Calculated properties

Formula, Symmetry, System, Functional, Remark, Result
InGaZnO4 (IGZO), No. 10, "Li_Zn–W_In center, Ga and Zn ordered in rows, charge +1, spin 1/2, on the In site with 6 O at a mean 2.19 Å, about C1 symmetry, nucleus: W with 6 O at 1.85 to 2.08 Å, part of the defect and with the most spin", PBEsol on HSE06 geometries, sensitive to the k-mesh, Voronoi atomic spin population ρ 0.657 electrons
hexagonal lanthanum oxide, No. 164, "C_La center, spin magnetic moments of 2 and 1 μB in charge states -3 and -4, respectively", DFT-HSE06, the same atoms are lower as another defect; the host also self-traps holes; such values missed their lab check, full width at half maximum of the emission band at 0 K for hole capture at charge -4 0.46 eV
Mn-containing Σ7 (0001) CSL twist boundary in hcp Ru, -, "substitutional (Ru replaced), solute loading 0.75 atoms per nm²", PBEsol + Landauer transport, the same calculation in r2SCAN missed its lab check on pure metals' clean boundaries; what a magnetic solute adds depends strongly on the functional; may not be converged, segregation-induced change in GB specific resistance 0.016 fΩ m²; RA product 0.641 fΩ m²; 1 − T̄ (T̄ = mean electron transmission probability) 51.8 %; Landauer G/A 0.8081 ×10¹⁵ S/m²
corundum (alumina), -, "Ge_Al–Mg_Al center, charge +1, spin 1/2, about C1 symmetry, nucleus: Mg with 6 O at 1.93 to 2.11 Å, part of the defect, 2.01 Å from the atom with the most spin", r²SCAN on HSE06 geometries, "HSE06, which gave the structure, may spread the hole too far; the isotropic part lacks core polarization", ²⁵Mg isotropic hyperfine coupling constant 2.18 MHz; ²⁵Mg axial hyperfine parameter b (A∥ = a + 2b) -0.40 MHz
gas-phase oxidative addition Ru(CH3)Cp(CO) + CH4 → RuH(CH3)2Cp(CO), -, -, transition-state theory with Eckart tunneling on r²SCAN-D4//ωB97X-D3(BJ), the same calculation in ωB97M-V missed its lab check on rates; one step's saddle wasn't found in DFT; may be far slower at low pressure, log10 of the high-pressure-limit rate constant (cm³ molecule⁻¹ s⁻¹) at 100 °C -14.3; log10 of the high-pressure-limit rate constant (cm³ molecule⁻¹ s⁻¹) at 200 °C -14.2; log10 of the high-pressure-limit rate constant (cm³ molecule⁻¹ s⁻¹) at 300 °C -14.1; log10 of the high-pressure-limit rate constant (cm³ molecule⁻¹ s⁻¹) at 400 °C -14.0
short-circuited Mo(110)/wurtzite Al0.67Sc0.33N(0001)/Mo(110) capacitor, -, "8 cation planes thick, ordered alloy with zigzag chains of the rarer cation, bcc Mo strained to fit the film, abrupt single-domain model, with 1/3 N added for each outermost cation at its top interface, at the top electrode", TASK on r²SCAN+rVV10 geometries, the same calculation in r2SCAN+rVV10 missed its lab check; an electrode reconstructed; includes any change in the interface's bonding, change in electron Schottky barrier height on polarization reversal (P away from minus toward the electrode) -0.40 eV
a parallel bilayer of WSi2N4 in AbBcBbA BcCaCcB stacking, -, "at +4% biaxial strain, sites lettered from the bottom, anions in capitals", rev-vdW-DF2, not checked against measurements, absolute VBM position (referenced to the vacuum above) -4.857 eV; conduction-band minimum (CBM) measured from the upper-surface vacuum level -3.878 eV
(110)-oriented germanium in which every top surface atom carries one H atom, -, "etch step (*Ge)(*GeH)2Ge(OCH3) + HCl(g) → (*Ge)(*GeH)GeCl(OCH3) + *GeH2 (HCl breaking the Ge-Ge chain bond), simulation box with 1.36 nm² in-plane area", r²SCAN+rVV10, "its k-points omit Γ, so the gap may be too wide", "E_HOMO (slab, before reaction, vs. vacuum) -4.85 eV; pre-reaction lowest unoccupied energy level of the slab with respect to vacuum -2.71 eV"
"hydroxylated monoclinic HfO2(-111), with 2.3 terminal OH and 2.3 bridging OH per nm²", -, "band of the bend of OH bonded to two Hf (the lower in wavenumber of 2 such; 2 modes per cell) at the reacting site before the step O-H* + Si(nPr)Cl3 → O-Si(nPr)Cl2* + HCl, 1.3 nm² cell", r²SCAN+rVV10, such values missed their lab check in r2SCAN+rVV10, ω_harm (intensity-weighted mean) 936 cm^-1; harmonic frequency with H replaced by D 679 cm^-1
reaction Ti(N(CH3)2)3(Cp)* → Ti(cyclo[CCHCHCHCH])(N(CH3)2)3* + H* on Si-terminated C54-TiSi2(111) precovered with 7.7 CH3 per nm², -, slab area 1.82 × 10⁻¹⁴ cm² per cell, RPBE//rev-vdW-DF2, "the surface itself rearranges; an adsorbed state may be short-lived; the barrier may be too high, as the path starts above the reactants' lowest state; the layer rearranges into a higher form than its reference, and a lower one may exist; the reactant is unbound in this method, so this means little", E_a from the adsorbed reactant 5.27 eV
Sb substituting for Mo in amorphous MoN, -, "mean across local environments, one per site", DFT-r2SCAN, not checked against measurements; a learned potential made the glass; some hops differ from the host atom's; only 1 site gave a value; sites were chosen for an easy hop of the host's atom, "defect-pair binding energy with a neighbouring V_Mo (positive: attractive, negative: repulsive) 1.28 eV; Q − Q_self for the vacancy hop, with Mo as the self-diffusing atom (barrier difference less binding) -2.07 eV"
amorphous Ga-Zn-O with Ga:Zn = 1:1, -, "Ga atom (bonded to 4 O; 3.02 Å from the defect) at interstitial H (charge +1; as a hydroxyl; nearest metals Ga at 2.4 Å, Zn at 2.4 Å, Ga at 3.0 Å, Zn at 3.1 Å and Zn at 3.5 Å)", HSE06 on r²SCAN geometries, "such values missed their lab check; a learned potential made the glass; the sign means little, as η is near 1", C_Q(⁷¹Ga) -12.6 MHz